| crystal | system | method | remark | result |
|---|---|---|---|---|
| bare, unpassivated (001) surface of the C54 polymorph of TiSi2 | surface Ti atom (bonded to H and 8 Si, and to C and Zn of the adsorbate; 0.1 Å above the adsorbate-free surface's top heavy atom; one of 2 alike) beside intact adsorbed ZnMe2, θ = 0.64 nm⁻² | r²SCAN+rVV10 | the thin slab distorts; the surface is metastable, as it has a lower form | length of the Ti–H bond 2.14 Å; length of the shortest titanium–silicon bond 2.57 Å; Ti-Si bond length (max) 3.04 Å; interatomic distance of the Ti-C bond (substrate to adsorbate) 2.55 Å; interatomic distance of the Ti-Zn bond (substrate to adsorbate) 2.77 Å |
| bare Ti(0001) | surface Ti atom (bonded to H and 9 Ti; 0.1 Å below the adsorbate-free surface's top heavy atom; one of 3 alike) beside reacted SiMe2(NMe2)2 (split into C4H10NSi (on Ti), 2 × H (on Ti) and C2H6N (on Ti)), coverage 0.84 per nm² | r²SCAN+rVV10 | other products may be lower | length of the Ti–H bond 1.89 Å; smallest bonded Ti–Ti distance 2.76 Å; maximum bond distance r_max(Ti–Ti) 2.99 Å |